4H-carborundum, carbon–vacancy defect pair (C_Si–Va_Si), 4H polytype, charge -1, spin 3/2, on the hexagonal site of Si and the quasi-cubic site of Si, about Cs symmetry, nucleus: C with 3 Si at 1.82 to 1.84 Å, 3.41 Å from the atom with the most spin, mean of 2 alike | r2SCAN on HSE06 geometries (remark: in a test radical the isotropic part was over 25% off the all-electron value) | A_iso(¹³C) 54.3 MHz | anisotropic ¹³C HFC A_aniso (A∥ = A_iso + 2A_aniso) 16.9 MHz